DFT results

m-HfO2, V_Hf–S_O, charge -1, spin 1/2, on the O site with 3 Hf at a mean 2.08 Å, about C1 symmetry, nucleus: O with 3 Hf at 2.03 to 2.18 Å, 5.01 Å from the atom with the most spin by DFT-HSE06 (remark: this charge is never the stable one; the sign means little, as η is near 1) -> ¹⁷O quadrupolar coupling constant CQ 0.84 MHz, η_EFG 0.90